DFT results

- Ba3Ge2In2(100) surface [Immm], film 4.5 angstroms in thickness: HSE (remark: doubtful: it includes the strain energy of another functional's geometry) E_surf 0.59 J m⁻²
- In6PtSr2(10-10) surface [P-3m1], film 11.4 angstroms in thickness: PET-OMat-S (machine-learned potential) E_surf 0.43 J m⁻²
- Hg3STe2(100) surface [Imm2], film 8.9 angstroms in thickness: HSE (remark: doubtful: it includes the strain energy of another functional's geometry) E_surf 0.11 J m⁻²
- Bi4CaY3(010) surface [P2/c], film 8.8 angstroms in thickness: r2SCAN+SOC (remark: doubtful: it includes the strain energy of another functional's geometry) E_surf 0.77 J m⁻²